Pd in Im-3m was studied in PW91, where its DOS within ~0.4 eV of EF equals 1.287 states/eV per atom. a delta-HfN(001) slab (13.5 Å film) was studied in GGA-PBEsol, where its surface energy per unit area equals 1.67 J/m^2. Within LDA, GaSiGe2 in P1 is found to have a DOS within ~0.4 eV of EF of 0.373 states/eV per atom. Within LDA, the (11-20) surface of Ge3C in P3m1 (5.5 Å film) (remark: doubtful) is found to have a DOS within ~0.2 eV of EF of 0.129 states/eV per atom. YScNb2O8 in P2 was studied in GGA-PBE, where its formation energy from the elements equals -3.10 eV atom⁻¹. Within WC, Zn substituting for Li in Li2AuP in P63/mmc (1 in 16) (remark: doubtful: it includes the strain energy of another functional's geometry) is found to have a substitutional energy of 1.86 eV. Within GGA-PBEsol, a neutral Pd_{La} center in LaPd2As2 in I4/mmm (25-atom cell) is found to have a DOS within ~0.4 eV of EF of 0.423 states/eV per atom. Within GGA-PBE, a Mo3TlTe3(0001) slab in P6_3/m (9.1 Å film) is found to have an ionization potential (IP) of 4.47 eV.